Sr4CuAuSb2 (space group No. 123) by vdW-DF3-opt2 => modulus of rigidity (Hill average) 24.28 GPa, Hill Young's modulus EH 60.69 GPa, c11 71.68 GPa, c12 30.75 GPa, c13 19.42 GPa
Rb2AgNbO4 (space group No. 121), constrained to the Rb2KNbO4 lattice by HSE => calculated lowest direct band-gap energy E_dir 3.568 eV